Formula; Case; Theory; Remark; Average length of the stretching bonds [Å]
amorphous InGaZnO4 with 6.9 OH/nm²; "band of the Si-O stretch of O bonded to Ga and Si (mixed with the Ga-O stretch of O bonded to Ga and Si; one mode per cell) at the reacting site after the step O-H* + SiH3(NiPr2) → O-SiH3* + HNiPr2, 1.2 nm² cell"; rev-vdW-DF2; "one small patch, and a learned potential made the glass; the product may have lower forms"; 1.639
β-Si3N4(0001) surface terminated with 6.0 NH2 and 6.0 NH per nm²; band of the antisymmetric N-H stretch of NH2 bonded to Si (one mode per cell) at the reacting site after the step Ru(chd)(CO)3 → Ru(chd)(CO)2* + CO (chd = 1,3-cyclohexadiene), 1.5 nm² cell; rev-vdW-DF2; the product may have lower forms; 1.023